Computed values

At the HSE06 level, NbCo2Zn (space group Fm-3m) (+1.2% biaxial strain in the (001) plane) shows a DOS near E_F (about ±0.2 eV) of 0.368 states/eV per atom, a spin polarization near the Fermi level of -41.26 % and a largest on-site spin moment of 1.884 Bohr magnetons.
According to PBEsol+D3, Ca2InCuP2 (space group P-6m2) (on the lattice of Ca2AuCuP2) has a DOS near E_F (about ±0.2 eV) of 0.459 states/eV per atom.
According to HSE06, SrLaAg2P2 (space group P-3m1) has a DOS near E_F (about ±0.2 eV) of 0.299 states/eV per atom, a shear modulus (VRH average) of 40.05 GPa, a Hill Young's modulus E_H of 101.2 GPa, a second-order elastic constant C11 of 150.8 GPa, a second-order elastic constant C12 of 54.08 GPa and a second-order elastic constant C13 of 40.95 GPa.
According to r2SCAN+SOC, BaMgHg2Al2 (space group P-3m1) has a DOS near E_F (about ±0.2 eV) of 0.398 states/eV per atom.
According to r2SCAN-L, Ta3CuZn2 (space group P4/mmm) has a DOS near E_F (about ±0.2 eV) of 0.535 states/eV per atom.
At the optPBE-vdW level, Ti2AlSiGe (space group Imm2) (on the lattice of Hf2AlSiGe) shows a DOS near E_F (about ±0.2 eV) of 0.716 states/eV per atom.
At the PBEsol level, ZnSn4SeTe4 (space group I4mm) shows a DOS near E_F (about ±0.2 eV) of 0.165 states/eV per atom.
At the HSE06 level, NbSiAs (space group P4/nmm) (-3% biaxial strain in the (110) plane, other dimensions held) shows a DOS near E_F (about ±0.2 eV) of 0.156 states/eV per atom, a ΔE vs. the undeformed cell of 44.75 meV per atom and a mean biaxial stress (tension positive) of -16.26 GPa.